DFT results

crystal  space group  functional  average high-frequency dielectric constant  long-wavelength index of refraction (isotropic average)  linear birefringence (e-ray index minus o-ray index)
trigonal Hf2 O9 Pb3 Ti1  P3m1, No. 156  GGA-PBEsol  6.575  2.564  -0.070